Simulation summary

reaction Ti(N(CH3)2)3Cp(g) + Al(C2H5)3(g) → TiAl(s) + 7 C2H4(g) + 3 HCN(g) + 7/2 H2(g) by optB88-vdW//rev-vdW-DF2 (remark: this method missed its lab check, putting depositions too far uphill) → electronic reaction energy 11.42 eV, reaction free energy with each gas at 1 bar (200 °C) 2.14 eV, reaction free energy with each gas at 1 bar (300 °C) 0.48 eV, reaction free energy with each gas at 1 bar (400 °C) -1.16 eV